Calculated properties

| Compound | Space group | System | Functional | Remark | Defect–dislocation binding energy at EF = EV + 0.23 eV, positive for attraction [eV] | Defect–dislocation binding energy at EF = EV + 0.73 eV, positive for attraction [eV] |
|---|---|---|---|---|---|---|
| cubic Si | Fd-3m | Bi substituting for Si at an undissociated 60° dislocation, Burgers vector 1/2⟨110⟩, line along ⟨110⟩, glide plane (111), core structure: glide set, with a 5/7 ring and its core atoms paired along the line, one defect per 15.4 Å of line | HSE06 on r²SCAN geometries | the same calculation in r2SCAN missed its lab check | 0.76 | 0.76 |